Formula; System; Method; Result
α-cristobalite SiO2 cut along the (101) plane and hydroxylated to 4.9 Q³ Si–OH groups per nm²; "etch step (*O)2SiCl2 + HF(g) → (*O)SiCl2F + *OH (HF breaking the Si-O back bond; once the site has reacted with 1 HCl), 1.63 nm² cell"; r²SCAN+rVV10; "length of the new Si-F bond in the product 1.58 Å; length of the new O-H bond in the product 0.97 Å"
Si(110), with one H on each top Si atom; "etch step (*Si)(*SiH)SiF2 + HF(g) → (*Si)SiF3 + *SiH2 (HF breaking the Si-Si chain bond; once the site has reacted with 1 HF), 1.25 nm² cell"; r²SCAN+rVV10; "length of the new Si-F bond in the product 1.62 Å; length of the new Si-H bond in the product 1.50 Å"